Calculated properties

compound & symmetry & theory & net magnetic moment [μB per atom] \\
\hline
La$_4$In$_3$ & No. 148 & r2SCAN meta-GGA & 0.00 \\